DFT results

- (110) orthorhombic Y$_2$ZnS$_4$ surface [Pnma], terminated by 2 S over ZnS$_2$, from the bulk band edges: r2SCAN meta-GGA electron affinity 3.89 eV
- (0001) rhombohedral Ba$_4$HfRu$_3$O$_{12}$ surface [R$\bar{3}$m], terminated by 3 O over Ba and Ru, from the bulk band edges: r2SCAN meta-GGA electron affinity 3.95 eV
- (100) tetragonal KAgSe surface [P4/nmm], terminated by half a plane of KAgSe over KAgSe, from the bulk band edges: HSE06 hybrid DFT electron affinity 2.98 eV
- (10$\bar{1}$1) trigonal Sr$_3$Te$_2$Se surface [P$\bar{3}$m1], terminated by half a plane of Sr over Te, Sr and Se, from the bulk band edges: r2SCAN+rVV10 electron affinity 2.20 eV